First-principles data

cubic In<sub>2</sub>AsSb in F-43m, #216 by MS1 (remark: doubtful: it includes the strain energy of another functional's geometry) → energy difference ΔE with respect to the R3m ordered configuration 0.109 meV per atom